Computed values

Q: What does DFT (r2SCAN) give for a Ga atom (neighbours O at 1.79, 1.83, 1.89 and 1.89 Å; nearest metal Ga at 3.00 Å; 4.53 Å from the defect) at an O vacancy with one H 2.2 Å away (charge 0; as H on metal; the missing O was bonded to 2 Ga and 1 Zn; the metals nearest to the vacant site are Ga at 1.8 Å, Ga at 2.0 Å, Zn at 2.4 Å, Ga at 3.1 Å and Ga at 3.1 Å) in amorphous Ga-Zn oxide (Ga:Zn = 5:1) (remark: a learned potential made the glass; this form is never the stable one in HSE06)?
A: The s-like net spin within the atom's PAW radius is 0.003 electrons, the p component of the local spin magnetization in the PAW sphere is 0.004 electrons and the l = 2 spin population in the atom's PAW augmentation sphere is 0.001 electrons.